Mg(C5H5)2/Ti(0001) (clean surface), coverage 0.84 per nm², intact by r2SCAN+rVV10 (remark: the slab's magnetism is unchecked; the slab's magnetism is probably much exaggerated; at best metastable, as a reacted form is lower in r2SCAN+rVV10) → min. d(C–Ti), adsorbate C to surface Ti 2.08 Å, largest Δr(C–C) upon adsorption 0.142 Å, largest change in Mg-C bond length on adsorption -0.042 Å, largest change in C-H bond length on adsorption 0.025 Å